Calculated properties

yttrium solute at the Σ11[1-10](113) symmetrical tilt grain boundary in face-centered cubic copper, 1 solute atom per 0.85 nm²; DFT-PBEsol (remark: the same calculation in r2SCAN missed its lab check); segregation energy at the most stable site, relative to a substitutional site in bulk Cu (negative = favorable segregation): -0.63 eV